Si₂CN₄ [Aea2, no. 41], Cu_{C} center
functional: HSE06
distance between Cu and its nearest neighbor N in the +1 charge state: 1.73 Å
displacement of Cu from the lattice site in charge state +1: 1.36 Å
distance between Cu and its nearest neighbor N in the -1 charge state: 1.70 Å
displacement of Cu from the lattice site in charge state -1: 0.64 Å
distance between Cu and its nearest neighbor N in the -2 charge state: 1.72 Å
displacement of Cu from the lattice site in charge state -2: 0.60 Å